O<sub>i</sub> in rock-salt MgO (charge -1, spin 1/2, about D3d symmetry, nucleus: Mg with 6 O at 2.11 to 2.17 Å, 2.63 Å from the atom with the most spin, mean of 2 alike) was studied in HSE06 hybrid DFT (remark: this charge is never the stable one), where its ²⁵Mg quadrupolar coupling constant C<sub>Q</sub> equals 2.47 MHz, its quadrupolar asymmetry parameter η<sub>Q</sub> equals 0.00 and its net spin within the atom's Voronoi cell equals 0.003 electrons.